formula & space group & theory & calculated band gap [eV] \\
\hline
TaB12 & Fm-3m & DFT-LDA & 0.00 \\